non-crystalline InGaZnO4, O atom (bonded to 2 In and 1 Ga at 1.84 to 2.12 Å), no defects, quench #2 / HSE06 on r2SCAN geometries (remark: such values missed their lab check; a learned potential made the glass) / quadrupole coupling C_Q of ¹⁷O 5.47 MHz
reaction Me-amd* + O* → CH3NC(CH3)NCH2* + OH* on Ru(0001), Me-amd: N,N'-dimethylacetamidinate / RPBE//rev-vdW-DF2 (remark: not checked against measurements) / reaction energy (each species adsorbed separately) 0.35 eV
aminated monoclinic HfO2(001), with 3.8 bridging NH2 and 3.8 bridging OH per nm², reaction N-H* + SiMe3(NMe2) → N-SiMe3* + HNMe2 (first ligand exchange), 1.06 nm² cell / HSE06-D3(BJ)//r2SCAN+rVV10 (remark: r2SCAN+rVV10 missed its lab check on barriers) / activation barrier (from the adsorbed state) 1.58 eV / transition-state energy (relative to the separated reactants) 0.72 eV / reverse barrier (from the adsorbed products) 1.63 eV / overall barrier (largest rise from any state to a later one, desorption included) 1.58 eV
amorphous SiO2 surface bearing 4.1 OH groups per nm², tetrakis(dimethylamido)hafnium adsorbed on a full inhibitor layer of 2,2,6,6-tetramethyl-3,5-heptanedione (enol) (bound by Hthd + OH* → C11H19O2* + H2O; 1.4 per nm²), cell footprint 1.45 nm², gas pressure set to 10 Pa / transition-state theory on HSE06-D3(BJ)//r2SCAN+rVV10 (remark: not checked against measurements; one patch of a glass that a learned potential made; the reference layer relaxed to a lower form; the slab has a lower form; with estimated vibrations) / log10 of the equilibrium fractional coverage by the intact molecule, ignoring reactions (250 °C) -7.5
adsorbed MoOBr3 on Mo(111) / rev-vdW-DF2 (remark: some starts fell apart, so it may be short-lived) / shortest bond from adsorbate Mo to surface Mo 2.42 Å / shortest bond from adsorbate Br to surface Mo 2.57 Å / shortest bond from adsorbate O to surface Mo 2.04 Å / longest Mo-Br bond length within the adsorbate 2.84 Å / Mo-O bond length within the adsorbate 2.02 Å
clean Si(100)-p(2×2) surface with asymmetric dimers, surface Si atom (bonded to 3 Si, and to Cl of the adsorbate; 0.5 Å below the adsorbate-free surface's top heavy atom) beside intact adsorbed SiMe3Cl, at a coverage of 0.85/nm² / r2SCAN on r2SCAN+rVV10 geometries (remark: at best metastable, as a reacted form is lower) / Bader charge of Si (ground state) -0.06 e / Bader charge of Si (with the core hole, counting its charge) -0.80 e